* TiAlN2 (I41/amd), Be migration by the vacancy mechanism, an ordered alloy, on N's site, paired with a vacancy of N: optB86b-vdW on r2SCAN geometries (remark: not checked against measurements; activation energies built on it missed their lab check) migration barrier (along [010]) 2.16 eV, upper bound on the migration barrier (in all three dimensions) 2.17 eV, top of the highest hop in which the guest moves (above the lowest guest-vacancy pair) 1.30 eV
* TiB2 (P6/mmm), In migration by the vacancy mechanism, on Ti's site, paired with a vacancy of Ti: optB86b-vdW on r2SCAN geometries (remark: not checked against measurements; activation energies built on it missed their lab check) migration barrier (within the (001) plane) 5.59 eV, upper bound on the migration barrier (in all three dimensions) 8.66 eV, top of the highest hop in which the guest moves (above the lowest guest-vacancy pair) 1.20 eV